First-principles data

The (11-20) surface plane of F5 Pb1 Tb1 in P3m1, No. 156 was studied in r2SCAN meta-GGA (remark: perhaps lowered by a distortion), where its surface energy per unit area equals 0.39 J m-2.
The (11-22) surface plane of Hf2 Rh1 Sb3 Ti3 in P63/mcm, No. 193 was studied in DFT (PBEsol), where its surface energy per unit area equals 1.34 J m-2.
The (10-10) surface of Sr3LaTiNb3O12 in R-3m was studied in r2SCAN meta-GGA, where its surface energy per unit area equals 1.34 J m-2.
Within r2SCAN meta-GGA, the (112) surface plane of N4 W1 Y2 in Pnma, No. 62 is found to have a surface energy per unit area of 1.58 J m-2.
Within r2SCAN meta-GGA, the (11-23) surface plane of Cu2 Li1 P3 S3 Si3 in P31m, No. 157 (remark: may be polar) is found to have a surface energy per unit area of 0.79 J m-2.
The (103) surface plane of O8 W1 Zn1 Zr2 in I-42m, No. 121 was studied in DFT (PBEsol) (remark: perhaps lowered by a distortion), where its surface energy per unit area equals 0.86 J m-2.
Within r2SCAN meta-GGA, the (10-10) surface plane of Cl1 P1 Zn1 in P63/mmc, No. 194 (remark: may be polar) is found to have a surface energy per unit area of 0.23 J m-2.
Within r2SCAN meta-GGA, the (010) surface of AlSi4C4N in Cmc21 is found to have a surface energy per unit area of 2.46 J m-2.
Within r2SCAN+rVV10, the (101) surface plane of In1 N2 Ta1 in I-42d, No. 122 is found to have a surface energy per unit area of 0.42 J m-2.
The (103) surface plane of Al9 Ni1 in P4/mmm, No. 123 (NM calculation) was studied in r2SCAN meta-GGA, where its surface energy per unit area equals 1.13 J m-2.
The (10-11) surface of Y6Sc7Te8Se6 in R-3 was studied in r2SCAN meta-GGA, where its surface energy per unit area equals 0.59 J m-2.
The (20-1) surface plane of Cs2 Ge1 Hg1 Te6 Zn2 in C2/c, No. 15 was studied in r2SCAN meta-GGA (remark: perhaps lowered by a distortion), where its surface energy per unit area equals 0.26 J m-2.